Simulation summary

AuCd2Na3O6 (C2/m, No. 12)
functional: r2SCAN meta-GGA
r²SCAN bandgap excluding SOC: 1.78 eV

Zr2PaLi3Se6 (C2/m, No. 12)
functional: r2SCAN meta-GGA
absolute local spin moment on Pa including SOC: 0.81 Bohr magnetons
absolute local spin moment on Zr including SOC: 0.52 Bohr magnetons

HfTiNb (C2/m)
functional: r2SCAN meta-GGA
n(Hf 5d) per atom summed over filled states: 3.0
occupied Hf 5d band center relative to the Fermi level: -1.58 eV
n(Ti 3d) per atom summed over filled states: 2.8
occupied Ti 3d band center relative to the Fermi level: -1.22 eV
n(Nb 4d) per atom summed over filled states: 4.5
occupied Nb 4d band center relative to the Fermi level: -1.55 eV

Ca3LaRh2 (C2/m)
functional: r2SCAN meta-GGA
average QTAIM charge of Ca: 1.15 e
average QTAIM charge of La: 1.16 e
average QTAIM charge of Rh: -2.30 e

ZnSnB2O6 (R-3, No. 148)
functional: r2SCAN meta-GGA
n(B 2p) per atom summed over filled states: 1.0
occupied B 2p band center relative to the valence band maximum: -4.69 eV
n(O 2p) per atom summed over filled states: 5.0
occupied O 2p band center relative to the valence band maximum: -3.07 eV

NiLa2Sb2 (P63/mmc, No. 194)
functional: r²SCAN+rVV10
bulk modulus: 75 GPa

LiK5As2 (P63/mmc, No. 194)
functional: r²SCAN+rVV10 shifted to the HSE06 gap
calculated energy difference ΔE (absorption onset minus band gap): 0.35 eV
photon energy at which the direct absorption coefficient reaches 10 μm⁻¹: 2.15 eV
α_direct at λ = 589 nm: 9.6 per μm
ideal solar cell efficiency for a 0.5 μm thick absorber with direct absorption only: 20.7 %

zinc tellurite (ZnTeO3) (Pbca, No. 61)
functional: r2SCAN meta-GGA
CBM effective mass: 1.70 m_0

Ru3YSi7 (R-3c, No. 167)
functional: r2SCAN meta-GGA
E_f: -0.53 eV/atom

MoPd12Zn3 (P4/mmm)
functional: r2SCAN meta-GGA
D(E_F): 0.73 per eV per atom

Pu2ClF4 (R-3m, No. 166)
functional: r²SCAN+U
plasma frequency: 0.37 eV
rms band velocity at the Fermi level: 0.31 ×10⁵ m/s
electrical resistivity times electron MFP: 130 ×10⁻¹⁶ Ω m²
smallest principal plasma frequency: 0.16 eV
ħω_p (max): 0.60 eV
product of bulk resistivity and mean free path (ρ_0λ) along the optimal axis: 54.4 ×10⁻¹⁶ Ω m²

Al12Rh4Eu3 (P63/mmc, No. 194)
functional: r2SCAN meta-GGA
calculated VBM–CBM gap: 0.00 eV